r²SCAN gives ScInSn2 [#123] a number of 5s electrons per tin atom in filled states of 1.5, a band center ε_5s − E_F of occupied Sn states of -7.17 eV, a number of 5p electrons per tin atom in filled states of 2.6 and a band center ε_5p − E_F of occupied Sn states of -3.47 eV.
r²SCAN gives K3Sr2TaO6 [#12] a number of 3p electrons per potassium atom in filled states of 6.0, a normalized first moment of the occupied K 3p projected density of states about the VBM of -12.42 eV, a number of 5d electrons per tantalum atom in filled states of 2.4, a normalized first moment of the occupied Ta 5d projected density of states about the VBM of -2.62 eV, a number of 2p electrons per oxygen atom in filled states of 5.2 and a normalized first moment of the occupied O 2p projected density of states about the VBM of -1.25 eV.
r²SCAN predicts that CaNiZn [#74] has a number of 3d electrons per nickel atom in filled states of 9.1, a band center ε_3d − E_F of occupied Ni states of -1.60 eV, a number of 3d electrons per zinc atom in filled states of 10 and a band center ε_3d − E_F of occupied Zn states of -7.37 eV.
r2SCAN+rVV10 gives Ra2HgSb2 [#72] a number of 5d electrons per mercury atom in filled states of 9.9, a normalized first moment of the occupied Hg 5d projected density of states about the VBM of -7.32 eV, a number of 5s electrons per antimony atom in filled states of 1.8, a normalized first moment of the occupied Sb 5s projected density of states about the VBM of -8.49 eV, a number of 5p electrons per antimony atom in filled states of 4.7 and a normalized first moment of the occupied Sb 5p projected density of states about the VBM of -1.41 eV.
r²SCAN gives V9S8 [#1] a number of 3d electrons per vanadium atom in filled states of 3.9, a normalized first moment of the occupied V 3d projected density of states about the VBM of -2.10 eV, a number of 3p electrons per sulfur atom in filled states of 4.7 and a normalized first moment of the occupied S 3p projected density of states about the VBM of -4.68 eV.
r2SCAN+rVV10 gives ordered La2BiAs0.5P0.5 [#10] a number of 5d electrons per lanthanum atom in filled states of 1.9, a number of 4f electrons per lanthanum atom in filled states of 0.2, a band center ε_4f − E_F of occupied La states of -1.27 eV, a number of 6s electrons per bismuth atom in filled states of 1.6, a band center ε_6s − E_F of occupied Bi states of -10.04 eV and a number of 6p electrons per bismuth atom in filled states of 3.7.
r²SCAN predicts that HfPdPtZn [I-4m2] has a number of 3d electrons per zinc atom in filled states of 9.9 and a band center ε_3d − E_F of occupied Zn states of -7.81 eV.
r²SCAN gives Hf4TaZn3 [#123] a number of 5d electrons per hafnium atom in filled states of 3.4, a band center ε_5d − E_F of occupied Hf states of -1.89 eV, a number of 5d electrons per tantalum atom in filled states of 4.0, a band center ε_5d − E_F of occupied Ta states of -1.65 eV, a number of 3d electrons per zinc atom in filled states of 9.9 and a band center ε_3d − E_F of occupied Zn states of -7.36 eV.
r²SCAN predicts that Sr2Ag3In4Al [#115] has a number of 3p electrons per aluminum atom in filled states of 2.3 and a band center ε_3p − E_F of occupied Al states of -2.92 eV.
r2SCAN+rVV10 gives C14H13N3O7Zn [#2] a number of 2p electrons per nitrogen atom in filled states of 3.0, a normalized first moment of the occupied N 2p projected density of states about the VBM of -5.29 eV, a number of 1s electrons per hydrogen atom in filled states of 0.6, a normalized first moment of the occupied H 1s projected density of states about the VBM of -6.20 eV, a number of 3d electrons per zinc atom in filled states of 10 and a normalized first moment of the occupied Zn 3d projected density of states about the VBM of -4.52 eV.
r²SCAN predicts that TlGaSb2O8 [#65] has a number of 2p electrons per oxygen atom in filled states of 5.0 and a normalized first moment of the occupied O 2p projected density of states about the VBM of -2.62 eV.
r²SCAN gives Sc4Ru2CuSn [R-3m] a number of 5s electrons per tin atom in filled states of 1.4, a band center ε_5s − E_F of occupied Sn states of -8.24 eV, a number of 5p electrons per tin atom in filled states of 3.2 and a band center ε_5p − E_F of occupied Sn states of -3.01 eV.
r²SCAN predicts that Mg2Pd3Si2 [#160] has a number of 4d electrons per palladium atom in filled states of 9.4, a band center ε_4d − E_F of occupied Pd states of -4.06 eV, a number of 3p electrons per silicon atom in filled states of 3.3 and a band center ε_3p − E_F of occupied Si states of -3.69 eV.
r²SCAN predicts that Zr3IrPdAuZn3 [#174] has a number of 4d electrons per zirconium atom in filled states of 3.2, a band center ε_4d − E_F of occupied Zr states of -2.38 eV, a number of 5d electrons per iridium atom in filled states of 8.0, a band center ε_5d − E_F of occupied Ir states of -3.32 eV, a number of 4d electrons per palladium atom in filled states of 9.3 and a band center ε_4d − E_F of occupied Pd states of -3.71 eV.
r²SCAN predicts that PaRuAsH [#129] has a number of 6d electrons per protactinium atom in filled states of 3.0, a band center ε_6d − E_F of occupied Pa states of -3.82 eV, a number of 5f electrons per protactinium atom in filled states of 1.7, a band center ε_5f − E_F of occupied Pa states of -1.53 eV, a number of 4d electrons per ruthenium atom in filled states of 7.2 and a band center ε_4d − E_F of occupied Ru states of -2.80 eV.
r2SCAN+rVV10 predicts that Cs2HoYSe4 [#10] has a number of 5p electrons per cesium atom in filled states of 6.0, a normalized first moment of the occupied Cs 5p projected density of states about the VBM of -8.32 eV, a number of 5d electrons per holmium atom in filled states of 1.8, a number of 4d electrons per yttrium atom in filled states of 1.7, a number of 4p electrons per selenium atom in filled states of 4.9 and a normalized first moment of the occupied Se 4p projected density of states about the VBM of -1.51 eV.
r2SCAN+rVV10 predicts that C15H16AgN3O3S [#2] has a number of 2p electrons per nitrogen atom in filled states of 3.6, a normalized first moment of the occupied N 2p projected density of states about the VBM of -5.67 eV, a number of 1s electrons per hydrogen atom in filled states of 0.6, a normalized first moment of the occupied H 1s projected density of states about the VBM of -6.27 eV, a number of 3p electrons per sulfur atom in filled states of 3.8 and a normalized first moment of the occupied S 3p projected density of states about the VBM of -3.66 eV.
r2SCAN+rVV10 predicts that Sr3Bi2F [#62] has a number of 6s electrons per bismuth atom in filled states of 1.8, a band center ε_6s − E_F of occupied Bi states of -9.97 eV, a number of 6p electrons per bismuth atom in filled states of 4.7, a band center ε_6p − E_F of occupied Bi states of -1.29 eV, a number of 2p electrons per fluorine atom in filled states of 5.8 and a band center ε_2p − E_F of occupied F states of -6.41 eV.
r²SCAN gives Y2InAl2 [#127] a number of 3p electrons per aluminum atom in filled states of 2.3 and a band center ε_3p − E_F of occupied Al states of -2.35 eV.
r2SCAN+rVV10 predicts that NH4Sn(HPO4)F [#62] has a number of 5p electrons per tin atom in filled states of 1.1, a normalized first moment of the occupied Sn 5p projected density of states about the VBM of -3.28 eV, a number of 3p electrons per phosphorus atom in filled states of 1.1, a normalized first moment of the occupied P 3p projected density of states about the VBM of -5.97 eV, a number of 2p electrons per oxygen atom in filled states of 5.0 and a normalized first moment of the occupied O 2p projected density of states about the VBM of -3.73 eV.
r²SCAN gives La2Rh [#63] a number of 5d electrons per lanthanum atom in filled states of 2.1, a band center ε_5d − E_F of occupied La states of -1.71 eV, a number of 4f electrons per lanthanum atom in filled states of 0.2, a band center ε_4f − E_F of occupied La states of -1.85 eV, a number of 4d electrons per rhodium atom in filled states of 8.3 and a band center ε_4d − E_F of occupied Rh states of -2.58 eV.
r2SCAN+rVV10 gives C10H12AgN5O3 [#15] a number of 2p electrons per nitrogen atom in filled states of 3.5, a normalized first moment of the occupied N 2p projected density of states about the VBM of -5.73 eV, a number of 1s electrons per hydrogen atom in filled states of 0.6 and a normalized first moment of the occupied H 1s projected density of states about the VBM of -6.86 eV.
r²SCAN predicts that Au2SnBi [Pm] has a number of 5d electrons per gold atom in filled states of 9.6, a band center ε_5d − E_F of occupied Au states of -4.81 eV, a number of 5s electrons per tin atom in filled states of 1.8, a band center ε_5s − E_F of occupied Sn states of -6.88 eV, a number of 5p electrons per tin atom in filled states of 2.5 and a band center ε_5p − E_F of occupied Sn states of -3.39 eV.
r2SCAN+rVV10 gives C13H12HgN8 [#2] a number of 1s electrons per hydrogen atom in filled states of 0.7 and a normalized first moment of the occupied H 1s projected density of states about the VBM of -5.99 eV.